One impact of a neutral 25 eV Ar atom on dimerized Si(100) (2×1) with a single Cl chemisorbed on every dimer atom (incident along the normal, on a line that passes 1.91 Å from Si 1.2 Å below the top and 0.14 Å from Si 2.5 Å below the top, slab at 0 K, depths below the host's highest atom, negative above it) was studied in r2SCAN molecular dynamics (remark: one trajectory, not a mean), where its projectile's kinetic energy 557.2 fs into the simulation equals 0.08 eV. Within r2SCAN molecular dynamics, one impact of a neutral 8 eV He atom on W(100) without adsorbates (incidence along the surface normal, impact parameters of 1.87 Å and 1.94 Å with respect to two first-layer W atoms, surface temperature 0 K, depth counted downward from the top host atom) (remark: one trajectory, not a mean) is found to have a projectile's kinetic energy 22.8 fs into the simulation of 1.15 eV, a projectile's kinetic energy 27.9 fs into the simulation of 4.49 eV, a projectile's kinetic energy 32.1 fs into the simulation of 6.03 eV, a projectile's kinetic energy 35.8 fs into the simulation of 6.79 eV, a projectile's kinetic energy 42.8 fs into the simulation of 7.26 eV and a projectile's kinetic energy 46.3 fs into the simulation of 7.32 eV.